Compound  Symmetry  Functional  Bulk modulus K [GPa]
Ge₂Sc₂Se₅  R3m, rhombohedral  rVV10  34
Ca₄SeSF₄  Cmmm, orthorhombic  PET-MAD-S 1.6+D3(BJ) (machine-learned potential)  66
Pd₂ZrP₂  P3̄m1, trigonal  DFT (PBEsol)  163
half-Heusler BiPtLu  -  PET-OMAD-S (machine-learned potential)  100
TaCs₃S₂Se₂  Fmm2, orthorhombic  DFT (PBEsol)  16
BaGe₂O₃  Imma, orthorhombic  DFT (PBEsol)  44
TiSi₂O₆  C2, monoclinic  PET-OMAD-S (machine-learned potential)  16
Ti2NbAl3  Cmmm  HSE06 hybrid DFT  134
WMoIrPt  Pmmm  PET-OMat-S (machine-learned potential)  288
RuNi2Cu  P-6m2  DFT (PBEsol)  231
Zn₃Cu₃Mg₂  Amm2, orthorhombic  DFT (PBEsol)  95
CuMoTiHf  P4mm, tetragonal  PET-OMat-S (machine-learned potential)  135